Calculated properties

[hybrid DFT (HSE06)] Al3CoTa4 (Cm, no. 8): mean atomic volume = 16.4 A^3/atom
[DFT (r2SCAN)] O5PV (P4/nmm, no. 129), P4/n symmetry prior to optimization: elastic stiffness coefficient c33 = 35.43 GPa, elastic stiffness coefficient c44 = 23.84 GPa, ΔE relative to P4/nmm = 0.00 meV atom⁻¹, Poisson's ratio (Voigt–Reuss–Hill average) = 0.231, aggregate compressional wave velocity V_P = 6.231 km s⁻¹, S-wave velocity of the polycrystalline material = 3.685 km s⁻¹